DFT results

Task: estimate the PBEsol result for Zr4NiS8(100) (space group C2/m) (4.2 Å thick).
Answer: surface formation energy 1.18 J/m^2

Task: estimate the DD-r2SCANH result for a Ge substitutional on As (Ge(As)) in AsOF (space group P2_1/c) (sublattice concentration 1/8).
Answer: calculated electronic gap between occupied and empty levels 4.413 eV, cell spin magnetic moment 1 μB and maximum site-projected spin moment 0.176 μB

Task: estimate the r²SCAN result for a Mn substitutional on Nb (Mn(Nb)) in 2H-niobium disulfide (sublattice concentration 1/8).
Answer: maximum site-projected spin moment 2.619 μB

Task: estimate the Stillinger-Weber (force field) result for Cd2HgSTe2 (space group I-4m2).
Answer: shear modulus (VRH average) 21.43 GPa, VRH Young's modulus 55.80 GPa, Poisson's ratio (Voigt–Reuss–Hill average) 0.302, polycrystalline P-wave velocity 3.423 km s⁻¹, v_t (polycrystal) 1.824 km s⁻¹ and Θ_D (elastic) 193.9 K